DFT results

At the r2SCAN meta-GGA level, K<sub>5</sub>IrO<sub>6</sub> [C2/m] shows a ⟨V<sub>Bader</sub>⟩(K) of 19.2 Å^3, a ⟨V<sub>Bader</sub>⟩(Ir) of 10.5 Å^3 and a ⟨V<sub>Bader</sub>⟩(O) of 15.4 Å^3.

According to r2SCAN+U, CuCoGaF<sub>6</sub> [P-31c] has a ⟨V<sub>Bader</sub>⟩(Cu) of 12.8 Å^3, a ⟨V<sub>Bader</sub>⟩(Co) of 9.4 Å^3, a ⟨V<sub>Bader</sub>⟩(Ga) of 6.6 Å^3 and a ⟨V<sub>Bader</sub>⟩(F) of 13.2 Å^3.